First-principles data

When rock-salt ZnO in Fm-3m is calculated with PBE+U, the theoretical band gap is 1.03 eV. In the lab, ZnO (hexagonal, P63mc) shows a band gap of 3.3 eV.